{"compound": "a-SiO2 after densification", "system": "one HCl molecule", "method": "rev-vdW-DF2 on r2SCAN+rVV10 geometries", "remark": "not checked against measurements; the glass is a bond-switching model; for the intact gas, which may also react with the glass", "solution energy at the lowest site (from the free gas, negative if bound, median over 5 cells) [eV]": 0.08}
{"compound": "IGZO (ZnInGaO4)", "space_group": "R3m", "system": "Cr incorporated on the Ga sublattice (CrGa), ordered configuration, +1 charge state, 2 unpaired spins", "method": "DFT (PBEsol)", "on-site force constant of Cr (softest direction) [eV/Å²]": 14.8, "on-site force constant of Cr (intermediate direction) [eV/Å²]": 37.1, "on-site force constant of Cr (stiffest direction) [eV/Å²]": 37.1}